Calculated properties

| crystal | symmetry | case | method | remark | result |
|---|---|---|---|---|---|
| the product complex of the gas-phase protolysis NbF5 + HCl → NbClF4 + HF | - | singlet | ωB97X-D3(BJ) | - | r_H–F (bond formed during the reaction) 0.94 Å; H–F Mayer BO (bond made in the reaction) 0.90 |
| extra hydrogen atom in an interstitial position near the Al2O3/SiC(0001) boundary (4H polytype) | - | 3.7 Å into the amorphous Al2O3 from interface 1, the Si face, (0001), of 4H-SiC against Al2O3, bonded to 1 O at charge +1, bonded to 2 Al at charge -1 | HSE06 | one site in one model; shallow levels aren't counted; its depth differs with its charge | trap charge state in equilibrium with E_F at E_v of 4H-SiC 1 e; thermodynamically stable charge state with the Fermi level at the 4H-SiC CBM -1 e |
| bare Cu(111) | - | surface Cu atom (bonded to 9 Cu, and to Mg of the adsorbate; level with the adsorbate-free surface's top heavy atom; one of 3 alike) beside reacted MgCp2 (split into C5H5Mg (on Cu) and C5H5 (on Cu)), coverage 1.14 per nm² | PBEsol ΔSCF on r2SCAN+rVV10 geometries | its lab check passed, but had no case like this; other products may be lower | Cu 2p3/2 core-electron binding energy (CEBE) from E_F on a scale anchored to one measured line 932.76 eV; Cu 2p3/2 relative binding energy (substrate line set to zero) -0.05 eV |
| a-HfO2 slab with 6.7 surface OH per nm² | - | reaction O-H* + HfCl4 → O-HfCl3* + HCl at a full inhibitor layer of aniline (bound by aniline + OH* → C6H6N* + H2O; 4.2 per nm²), less one molecule per cell,, 1.19 nm² periodic slab, gas held at 10 Pa | transition-state theory on HSE06-D3(BJ)//r2SCAN+rVV10 | not checked against measurements; from a constrained structure, not a true saddle; one patch of a glass that a learned potential made; the top may be a constrained point on the way into the layer; with estimated vibrations | log10(r_net / s⁻¹) per site at 150 °C, competing reactions neglected 4.0; log10(r_net / s⁻¹) per site at 250 °C, competing reactions neglected 3.3; log10(r_net / s⁻¹) per site at 350 °C, competing reactions neglected 2.7 |
| unpassivated, adsorbate-free Ge(001) surface, 2×1 | - | reaction GeH4(g) → GeH3* + H* (dissociative adsorption) at neighbouring atoms of two dimers in one row (bare Ge and bare Ge), 2.56 nm² surface cell | RPBE//r2SCAN+rVV10 | not checked against measurements | E_ads of the unreacted molecule (negative = bound) 0.18 eV; overall reaction energy, from the separated reactants to the product -0.77 eV |
| TiSi2 (titanium disilicide) | Fddd | single Ti self-diffusion hop by the vacancy mechanism, d = 3.19 Å, Δr = (0.25, 0.25, -0.25) in fractional coordinates, a < b < c setting | RPBE | not checked against measurements | energy barrier E_b 3.57 eV |
| NbN | P-6m2 | neutral N vacancy, removed N referred to the pure element | r2SCAN+rVV10 on rescaled r2SCAN geometries | not checked against measurements | formation enthalpy 4.8 eV |
| Y-doped tetragonal (P42/nmc) ZrO2 with Y on 6.25% of cation sites and compensating vacancies on 1.56% of O sites | - | lattice-matched to the polar phase's (111) plane under 0% biaxial strain, own minimum-energy orientation, cation disorder from a single Zr30Y2O63 SQS | LDA | not checked against measurements | mean electronic dielectric constant 5.50 |
| amorphous InGaZnO4 of low density (5.53 g/cm³) | - | O atom (bonded to 1 In and 3 Zn; 3.85 Å from the defect) at interstitial H (charge +1; as a hydroxyl; nearest metals Ga at 2.4 Å, Ga at 2.5 Å, In at 2.7 Å, Ga at 2.8 Å and In at 3.5 Å) | HSE06 on r2SCAN geometries | such values missed their lab check; a learned potential made the glass | C_Q(¹⁷O) -2.55 MHz |
| gaseous HfCl(NH2)3⁻ | - | doublet, anion of: triamidochlorohafnium | ωB97X-D3(BJ) | the ion is at best metastable | zero-point energy E_ZP 2.002 eV |
| hydroxylated wz-ZnO(0001) with 5.6 bridging OH per nm² | - | reaction O-H* + SiH(NMe2)3 → O-SiH(NMe2)2* + HNMe2 (first ligand exchange), 1.08 nm² surface cell | r2SCAN+rVV10 | the polar slab has an unscreened field | ΔE_ZPE of the intrinsic activation barrier (adsorbed state → TS) 0.05 eV; zero-point energy correction to the transition-state energy relative to the separated reactants 0.08 eV; ZPE shift of the initial-state adsorption energy (before reaction) 0.04 eV; ZPE contribution to the overall reaction energy, with reactants and products both at infinite separation 0.07 eV |
| substitutional P on the N site at the 180° domain wall lying in the (21-30) plane of wurtzite AlN | - | IDB* wall with one kink per 2.5 unit cells, moving by kink propagation, q = 0, wall area per defect 82 Å² | HSE06 on r2SCAN+rVV10 geometries | not checked against measurements | easier-direction activation barrier for a domain-wall step across the defect 0.832 eV; E_a for the wall step through the defect, harder direction 0.849 eV; overall DW propagation barrier across the defect site (easier direction) 1.246 eV; ΔE_barrier for the DW to pass the defect, overall, harder direction 1.286 eV; DW migration barrier, defect-free, same wall area 1.011 eV |
| initially adsorbate-free anatase TiO2(101) with 2.6 × 10¹⁴ O atoms/cm² replaced, 2 Br for each O | - | 1.16 nm² surface cell | r2SCAN+rVV10 | - | q_Br from Bader charge analysis, averaged over added Br with 1 Ti in the first coordination shell -0.46 e; average Br-Ti distance for added Br with 1 bonded Ti neighbors 2.373 Å |
| rock-salt AlN doped with 4.17 at.% B (cation basis) | - | cell and ions relaxed to zero stress, single Al46B2N48 SQS cell | r2SCAN+rVV10 | - | average Bader charge per Al atom 2.54 e; average Bader charge per B atom 2.25 e; average Bader charge per N atom -2.53 e |
| α-cristobalite SiO2(101) with 2.4 OSiMe3 and 2.4 OH per nm² | - | etch step (*O)Si(CH3)3 + HF(g) + HF(g) → *OH + HF(g) + SiF(CH3)3(g) (HF breaking the last Si-O back bond, with a second HF as the proton's relay), 1.63 nm² cell | transition-state theory on HSE06-D3(BJ)//r2SCAN+rVV10 | r2SCAN+rVV10 missed its lab check on barriers; a higher saddle may lie on the way | log10 of the surface reaction rate constant in s⁻¹ at 25 °C, from the adsorbed state -14.0; log10 of the surface reaction rate constant in s⁻¹ at 250 °C, from the adsorbed state -2.8; log10 of the surface reaction rate constant in s⁻¹ at 600 °C, from the adsorbed state 3.2 |
| Ir atom inserted into amorphous Al2O3 | - | charge state 0, averaged over cells | r²SCAN | not checked against measurements; a learned potential made the glass; a lower path may be missing | migration energy barrier to a distance of 10 Å, referenced to the lowest site 2.93 eV |
| 2H-tungsten diselenide | P6_3/mmc | N–N defect pair (NSe–NSe), 2H polytype, at the measured lattice, charge 0, atom: Se with 3 W at 2.54 to 2.58 Å and 2 N at 3.21 to 3.22 Å, 3.2 Å from the defect | HSE06 ΔSCF on r2SCAN geometries | such values missed their lab check, which had only other elements | Se 3d BE shift vs. pristine crystal -0.24 eV |
| 2×1-reconstructed Si0.5Ge0.5(100) surface, one H per dimer atom | - | etch step (*Ge)2(*SiH)GeH + H(g) → (*Ge)(*SiH)GeH2 + *Ge• (H• breaking the Ge-Ge back bond), 1.22 nm² surface cell | RPBE//r2SCAN+rVV10 | not checked against measurements; one random arrangement of the alloy | reaction energy ΔE_r from the isolated reactants to the product -1.01 eV |
| clean W(110) | - | reaction Mo(cht)(CO)3 → Mo(cht)(CO)2* + CO* (Mo(cht)(CO)3 = tricarbonyl(cycloheptatriene)molybdenum) at a full inhibitor layer of acetic acid (bound by AcOH → C2H3O2* + ½ H2; 7.4 per nm²), less one molecule per cell,, 1.48 nm² supercell | r2SCAN+rVV10 | not checked against measurements | E(adsorbed products) − E(separated reactants) -0.70 eV |
| wurtzite aluminum nitride | - | N interstitial (N_i), global-minimum configuration found for each charge state | DD-r2SCAN | not checked against measurements | (0/+1) charge transition level above the VBM 2.74 eV; pressure coefficient of the (+1/0) charge transition level with respect to the valence band edge -4 meV/GPa; linear pressure coefficient of E_CBM − ε(+1/0) 48 meV/GPa |
| RuAl (ruthenium aluminide) | Pm-3m | (3 -1 1) face, unreconstructed, vicinal to Al-ended (100), second lowest-energy edge termination in PBEsol at midway chemical potentials, whose least coordinated atom is Al with 4 neighbours, with 1 more Al atom per period than the crystal and its terraces would have | LDA on rescaled PBEsol geometries | not checked against measurements | work function φ 4.1 eV |
| gas-phase dissociative electron attachment e⁻ + TiCl3(NEt2) → TiCl3⁻ + NEt2 | - | - | ωB97M-V//ωB97X-D3(BJ) | not checked against measurements | minimum energy thermochemically required for the reaction at 0 K 0.73 eV |
| gaseous NsBu2 | - | name: di-sec-butylaminyl radical | ωB97X-D3(BJ) | - | zero-point energy E_ZP 6.817 eV |
| gas-phase reaction MgF2 → MgF + F | - | - | ωB97M(2)//PBE0-D3(BJ) | not checked against measurements | bond dissociation enthalpy, ΔH_298 560.4 kJ/mol |
| rutile TiO2 with 2 Ti replaced by Ga and 1 oxygen vacancy in a supercell of 8 formula units | - | minimum-energy arrangement among those tried, (001) film, biaxial in-plane strain = -2%, P1, ideal rutile coordinate system with a ≤ b, monodomain, strain clamped, T = 0 K | GGA-PBEsol | the same calculation in r2SCAN+rVV10 missed its lab check; functionals disagree on whether it's polar; the cell is polar, so this may be a frozen ferroelectric's response; undoped rutile TiO2 comes out much too soft | out-of-plane differential permittivity averaged over fields from −1 to +1 MV/cm 58.4; change in out-of-plane polarization from 0 to 1 MV/cm, for the stiffer sign of the field 4.99 μC/cm2; stored energy density at an out-of-plane field of 1 MV/cm in the stiffer direction 2.47 J/cm³ |
| oxidation of the Ge–H bond in the SiGe cluster model Ge(SiH3)2F–H by H2O2 in aqueous solution | - | with 3 extra water molecules treated explicitly, 1 mol L⁻¹ etchant, oxidation via a multistep mechanism | r2SCAN-D4/SMD//B3LYP-D4 | this method missed its lab check | Gibbs energy change ΔG for forming the prereaction complex from the separated reactants at 25 °C 20.4 kJ/mol; G(TS1) − ΣG(isolated reactants) at 25 °C (Ge–O bond formation and 2 H transfers) 49.1 kJ/mol; ΔG of the adduct intermediate with respect to the separate reactants at 25 °C 49.4 kJ/mol; Gibbs energy of the second transition state relative to the separated reactants (Ge-O forms, H-O forms, Ge-H breaks and O-O breaks, 25 °C) 98.4 kJ/mol; Gibbs energy ΔG of the post-reactive complex relative to the reactants at infinite separation (25 °C) -358.5 kJ/mol |
| amorphous In-Zn oxide (In:Zn = 1:3) | - | O atom (of a hydroxyl; neighbours Zn at 1.93 Å (which has 4 O), Zn at 2.06 Å (3 O), In at 2.34 Å (6 O); H at 0.983 Å; 0.98 Å from the defect) at interstitial H (charge -1; as a hydroxyl; nearest metals Zn at 2.2 Å, Zn at 2.4 Å, Zn at 2.4 Å, In at 2.6 Å and Zn at 2.7 Å) | r²SCAN | such values missed their lab check; a learned potential made the glass; it may ionize in a larger cell; metals trap two of the electrons, and in HSE06 such forms are almost never as stable as charge +1; includes a lasting rearrangement of the glass | C_Q(¹⁷O) -5.53 MHz; electric-field-gradient (EFG) asymmetry η 0.27 |
| Cl/Si(001)-(2×1) with one subsurface P atom under the active site | - | reaction SiH4(g) + Cl* → H* + SiH3Cl(g) (exchange with a surface group; the two bonds swap partners) at a surface Si atom, 2.36 nm² surface cell | HSE06-D3(BJ)//r2SCAN+rVV10 | not checked against measurements; its electronic state is in doubt | E_ads of the unreacted molecule (negative = bound) -0.18 eV; net reaction energy including product desorption, from separated reactants to separated products 0.05 eV; product-complex energy relative to the separated reactants (products adsorbed, not yet desorbed) 0.14 eV |
| fcc nickel | - | interstitial F (F_i), ground-state configuration along the migration path | GGA-PBEsol | the same calculation in RPBE missed its lab check | relaxation volume 14.2 Å3 |
| NiZnSb | F-43m | - | r2SCAN + Boltzmann transport | this method missed its lab check | EMFP at 295 K (ρλ product / phonon-limited resistivity) 12.8 nm; λ_e (current-weighted, T = 295 K) 13.5 nm |
| unfunctionalized a-Al2O3 | - | reaction HfCl4 → HfCl3* + Cl* (dissociative adsorption), 1.11 nm² supercell | r2SCAN+rVV10 | one patch of a glass that a learned potential made | change in the cell's outward dipole (with the products adsorbed, from the surface before the step) 0.05 e Å |
| supported Au_5 cluster on the θ-TaN(0001) surface with a complete NH layer in the next N positions | - | most favorable stacked or standing-up configuration | GGA-PBEsol | an idealized termination | shortest Au-Au internuclear distance in the cluster 2.60 Å; nearest-neighbour distance to surface N 2.16 Å; q_B(cluster) -0.40 e; net spin magnetisation of the cluster by Hirshfeld partitioning 0.0 μ_B; cluster–support adhesion energy, E_adh (gas-phase cluster fixed in the adsorbed geometry as reference, positive for binding) 1.43 eV |